Task: estimate the r2SCAN+U result for PaUO₄ [No. 141].
Answer: electron DOS effective mass 3.5 mₑ, effective density of states for electrons at room temperature 1.6e+20 per cm³, energy distance to the next-lowest conduction band with the same spin orientation 0.15 eV, energy separation to the opposite-spin conduction band minimum 0.19 eV, mh* 7.3 mₑ and m*_DOS,h 11 mₑ

Q: What does r2SCAN+rVV10 give for C₂₄H₂₆N₆O₄ [No. 2]?
A: The electron DOS effective mass is 7.8 mₑ, the effective density of states for electrons at room temperature is 5.5e+20 per cm³, the CB1–CB2 separation is 0.00 eV, the mh* is 12 mₑ, the m*_DOS,h is 11 mₑ and the hole effective density of states (Nv) at room temperature is 9.5e+20 per cm³.

Task: estimate the DFT (r2SCAN) result for Ba₂MgPuO₆ [No. 225].
Answer: electron DOS effective mass 22 mₑ, effective density of states for electrons at room temperature 2.5e+21 per cm³, energy distance to the next-lowest conduction band with the same spin orientation 0.00 eV, mh* 3.6 mₑ, m*_DOS,h 4.1 mₑ and hole effective density of states (Nv) at room temperature 2.1e+20 per cm³

Task: estimate the r2SCAN+U result for FeRhF₆ [No. 148].
Answer: electron DOS effective mass 5.0 mₑ, effective density of states for electrons at room temperature 2.8e+20 per cm³, energy distance to the next-lowest conduction band with the same spin orientation 0.00 eV, energy separation to the opposite-spin conduction band minimum 0.98 eV, mh* 8.6 mₑ and m*_DOS,h 17 mₑ

Task: estimate the r2SCAN+U result for ordered Ba₂FeW₀.₅Mo₀.₅O₆ [No. 5].
Answer: electron DOS effective mass 2.4 mₑ, effective density of states for electrons at room temperature 9.1e+19 per cm³, energy distance to the next-lowest conduction band with the same spin orientation 0.03 eV, mh* 18 mₑ, m*_DOS,h 21 mₑ and hole effective density of states (Nv) at room temperature 2.5e+21 per cm³

Q: What does DFT (r2SCAN) give for triclinic RbNbO₃?
A: The electron DOS effective mass is 5.8 mₑ, the effective density of states for electrons at room temperature is 3.5e+20 per cm³, the CB1–CB2 separation is 0.14 eV, the mh* is 5.5 mₑ, the m*_DOS,h is 7.5 mₑ and the hole effective density of states (Nv) at room temperature is 5.1e+20 per cm³.

Q: What does DFT (r2SCAN) give for LaTaN₃ [No. 8]?
A: The electron DOS effective mass is 0.88 mₑ, the effective density of states for electrons at room temperature is 2.1e+19 per cm³, the CB1–CB2 separation is 1.07 eV, the mh* is 2.5 mₑ, the m*_DOS,h is 4.4 mₑ and the hole effective density of states (Nv) at room temperature is 2.3e+20 per cm³.

Task: estimate the r2SCAN+rVV10 result for BaCdCl₄ [No. 125].
Answer: electron DOS effective mass 0.54 mₑ, effective density of states for electrons at room temperature 9.9e+18 per cm³, CB1–CB2 separation 1.09 eV, mh* 7.1 mₑ, m*_DOS,h 20 mₑ and hole effective density of states (Nv) at room temperature 2.3e+21 per cm³

Task: estimate the DFT (r2SCAN) result for RbCdHfF₇ [No. 63].
Answer: electron DOS effective mass 0.59 mₑ, effective density of states for electrons at room temperature 1.1e+19 per cm³, CB1–CB2 separation 0.98 eV, mh* 20 mₑ, m*_DOS,h 17 mₑ and hole effective density of states (Nv) at room temperature 1.8e+21 per cm³

Q: What does DFT (r2SCAN) give for Ba₂MgTeO₆ [No. 225]?
A: The electron DOS effective mass is 0.37 mₑ, the effective density of states for electrons at room temperature is 5.8e+18 per cm³, the CB1–CB2 separation is 2.77 eV, the mh* is 2.1 mₑ, the m*_DOS,h is 7.0 mₑ and the hole effective density of states (Nv) at room temperature is 4.7e+20 per cm³.

Task: estimate the r2SCAN+U result for β-Co₂As₂O₇.
Answer: electron DOS effective mass 0.38 mₑ, effective density of states for electrons at room temperature 5.9e+18 per cm³, energy distance to the next-lowest conduction band with the same spin orientation 0.74 eV, mh* 11 mₑ, m*_DOS,h 18 mₑ and hole effective density of states (Nv) at room temperature 2e+21 per cm³

Task: estimate the DFT (r2SCAN) result for LiGeVO₅ [No. 11].
Answer: electron DOS effective mass 9.0 mₑ, effective density of states for electrons at room temperature 6.7e+20 per cm³, CB1–CB2 separation 0.00 eV, mh* 2.3 mₑ, m*_DOS,h 2.9 mₑ and hole effective density of states (Nv) at room temperature 1.3e+20 per cm³

Q: What does DFT (r2SCAN) give for K4SnO4 [P-1]?
A: The electron DOS effective mass is 0.47 mₑ, the effective density of states for electrons at room temperature is 8.2e+18 per cm³, the CB1–CB2 separation is 1.60 eV, the mh* is 11 mₑ, the m*_DOS,h is 9.8 mₑ and the hole effective density of states (Nv) at room temperature is 7.7e+20 per cm³.

Task: estimate the r2SCAN+U result for CoMnO3 [R-3].
Answer: electron DOS effective mass 6.2 mₑ, effective density of states for electrons at room temperature 3.9e+20 per cm³, energy distance to the next-lowest conduction band with the same spin orientation 0.17 eV, energy separation to the opposite-spin conduction band minimum 0.89 eV, mh* 3.1 mₑ and m*_DOS,h 6.6 mₑ

Task: estimate the DFT (r2SCAN) result for BiAu₃O₆ [No. 12].
Answer: electron DOS effective mass 1.0 mₑ, effective density of states for electrons at room temperature 2.6e+19 per cm³, CB1–CB2 separation 0.90 eV, mh* 1.4 mₑ, m*_DOS,h 2.0 mₑ and hole effective density of states (Nv) at room temperature 6.9e+19 per cm³

Q: What does DFT (r2SCAN) give for SrBeNpN₃ [No. 11]?
A: The electron DOS effective mass is 2.0 mₑ, the effective density of states for electrons at room temperature is 7.2e+19 per cm³, the energy distance to the next-lowest conduction band with the same spin orientation is 0.26 eV, the mh* is 44 mₑ, the m*_DOS,h is 32 mₑ and the hole effective density of states (Nv) at room temperature is 4.6e+21 per cm³.

Task: estimate the r2SCAN+rVV10 result for LiTlPaTe3 [P21/m].
Answer: electron DOS effective mass 5.1 mₑ, effective density of states for electrons at room temperature 2.9e+20 per cm³, energy distance to the next-lowest conduction band with the same spin orientation 0.03 eV, m*_DOS,h 20 mₑ, hole effective density of states (Nv) at room temperature 2.2e+21 per cm³ and energy offset ΔE to the next same-spin valence band 0.04 eV

Task: estimate the DFT (r2SCAN) result for K₂C₂O₄·H₂O [No. 15].
Answer: electron DOS effective mass 10 mₑ, effective density of states for electrons at room temperature 8e+20 per cm³, CB1–CB2 separation 0.08 eV, mh* 15 mₑ, m*_DOS,h 11 mₑ and hole effective density of states (Nv) at room temperature 9.6e+20 per cm³

Q: What does r2SCAN+rVV10 give for RbKSb2S4 [C2]?
A: The electron DOS effective mass is 1.3 mₑ, the effective density of states for electrons at room temperature is 3.9e+19 per cm³, the CB1–CB2 separation is 0.03 eV, the mh* is 1.1 mₑ, the m*_DOS,h is 1.2 mₑ and the hole effective density of states (Nv) at room temperature is 3.1e+19 per cm³.

Q: What does DFT (r2SCAN) give for SrRu2O6 [P63/mcm]?
A: The electron DOS effective mass is 5.8 mₑ, the effective density of states for electrons at room temperature is 3.5e+20 per cm³, the energy distance to the next-lowest conduction band with the same spin orientation is 0.13 eV, the mh* is 1.8 mₑ, the m*_DOS,h is 4.8 mₑ and the hole effective density of states (Nv) at room temperature is 2.6e+20 per cm³.

Task: estimate the DFT (r2SCAN) result for FrReO₄ [No. 88].
Answer: electron DOS effective mass 2.8 mₑ, effective density of states for electrons at room temperature 1.2e+20 per cm³, CB1–CB2 separation 0.01 eV, mh* 16 mₑ, m*_DOS,h 30 mₑ and hole effective density of states (Nv) at room temperature 4.1e+21 per cm³

Q: What does DFT (r2SCAN) give for Li₄CeNp₃S₈ [No. 166]?
A: The electron DOS effective mass is 0.44 mₑ, the effective density of states for electrons at room temperature is 7.4e+18 per cm³, the energy distance to the next-lowest conduction band with the same spin orientation is 0.00 eV, the energy separation to the opposite-spin conduction band minimum is 0.44 eV, the m*_DOS,h is 19 mₑ and the hole effective density of states (Nv) at room temperature is 2.1e+21 per cm³.

Task: estimate the DFT (r2SCAN) result for CaBi₂B₄O₁₀ [No. 2].
Answer: electron DOS effective mass 4.8 mₑ, effective density of states for electrons at room temperature 2.7e+20 per cm³, CB1–CB2 separation 0.24 eV, mh* 3.7 mₑ, m*_DOS,h 7.0 mₑ and hole effective density of states (Nv) at room temperature 4.7e+20 per cm³

Q: What does r2SCAN+U give for BaMo₂(P₂O₇)₂ [No. 15]?
A: The electron DOS effective mass is 3.0 mₑ, the effective density of states for electrons at room temperature is 1.3e+20 per cm³, the energy distance to the next-lowest conduction band with the same spin orientation is 0.02 eV, the energy separation to the opposite-spin conduction band minimum is 0.02 eV, the mh* is 7.9 mₑ and the m*_DOS,h is 6.6 mₑ.